Y3Ni2MnAl3 (space group P-62m), spins 120° spiral
functional: WC
remark: doubtful
ΔE vs. the calculation with initially parallel spins: -19.22 meV per Mn atom